Formula & Space group & Functional & Remark & Formation energy referenced to the P21/m phases of PdSeO₃ and PtSeO₃ [meV per atom] \\
\hline
PdPtSe₂O₆ & P-1 & r²SCAN+rVV10 & doubtful: the cell and its end members may not have kept one structure & -0.613 \\